{"compound": "GaAlO3", "space_group": "R3, rhombohedral", "system": "Si(Al) (site 2 of 2), 1 in 8", "method": "DFT-PBEsol", "lattice parameter a [Å]": 4.923, "unit-cell parameter c [Å]": 13.92, "average bond length at the dopant site (6 nearest neighbors) [Å]": 1.827, "change in average atomic volume [%]": 1.183}
{"compound": "H-LaBO3", "space_group": "P21/m", "system": "(010) surface, 10.3 Å film", "method": "HSE06+D3(BJ)", "calculated direct gap Eg,dir [eV]": 5.507}
{"compound": "MnFeNi2", "space_group": "I-4m2", "system": "(100) surface, 5.3 Å film", "method": "DFT-PBE", "spin polarization near the Fermi level [%]": -46.64, "maximum site-projected spin moment [μ_B]": 3.789}
{"compound": "MgZn2O3", "space_group": "P3m1, trigonal", "system": "Cu(Mg) (site 1 of 2), 1 in 6", "method": "B3LYP", "calculated energy gap between occupied and unoccupied states [eV]": 2.824, "total spin magnetic moment of the cell [μ_B]": 1, "maximum site-projected spin moment [μ_B]": 0.735}
{"compound": "CoAuSb4", "space_group": "P2/m", "method": "DFT-PBEsol", "min. internuclear distance [Å]": 2.451}
{"compound": "GeSiO4(010) surface", "space_group": "Pc, monoclinic", "system": "7.1 Å film", "method": "HSE06@PBE", "calculated direct gap Eg,dir [eV]": 4.958}
{"compound": "alpha-CsCl", "space_group": "Pm-3m", "system": "(110) surface, 5.7 Å film", "method": "DFT-PBEsol", "specific surface energy [J/m^2]": 0.16}
{"compound": "WRuO4(100) surface", "space_group": "Cmmm, orthorhombic", "system": "6.8 Å film", "method": "DFT-PBE", "remark": "doubtful: it includes the strain energy of another functional's geometry", "specific surface energy [J/m^2]": 1.06}
{"compound": "wurtzite indium nitride", "system": "Si(N), 25% Si", "method": "DFT-PBE", "calculated energy gap between occupied and unoccupied states [eV]": 0.000}
{"compound": "In2PAs", "space_group": "R-3m, rhombohedral", "method": "DFT-r2SCAN", "enthalpy of formation [eV per atom]": -0.12}
{"compound": "ZrTi3O8", "space_group": "Pm, monoclinic", "method": "DFT-HSE06", "calculated largest energy gap near the Fermi level [eV]": 4.556, "calculated energy gap between occupied and unoccupied states [eV]": 4.556}
{"compound": "RuPd2NiGe2", "space_group": "P-4m2, tetragonal", "method": "PET-OMat-S (machine-learned potential)", "bulk modulus [GPa]": 157}
{"compound": "Ge5Si", "space_group": "P3m1, trigonal", "system": "B(Si), 1 in 4", "method": "DFT-PBE", "lattice parameter a [Å]": 3.983, "unit-cell parameter c [Å]": 9.799, "average bond length at the dopant site (4 nearest neighbors) [Å]": 2.179, "change in average atomic volume [%]": -3.584}
{"compound": "iron palladium", "space_group": "R-3m, rhombohedral", "method": "PET-OMat-S (machine-learned potential)", "isotropic shear modulus μ (Hill approximation) [GPa]": 62.03, "E_VRH [GPa]": 164.6, "single-crystal elastic constant C11 [GPa]": 241.2, "single-crystal elastic constant C12 [GPa]": 122.0, "single-crystal elastic constant C13 [GPa]": 97.70, "single-crystal elastic constant C33 [GPa]": 311.4}
{"compound": "Cu15Al4", "space_group": "P4/mmm, tetragonal", "system": "Zn(Al) (site 2 of 2), 25% Zn", "method": "optB88-vdW", "mean density of states in a window of roughly ±0.4 eV centred on EF [states/eV per atom]": 0.303}
{"compound": "Au2CdHfSn2", "space_group": "R3m, rhombohedral", "system": "P(Sn) (10-fold site), 1 in 8", "method": "DFT-PBE", "substitutional energy [eV]": 0.39}